Calculated properties

Within GGA-PBEsol, the (110) cubic BAs surface (15.3 Å slab) is found to have an electron affinity of 4.89 eV.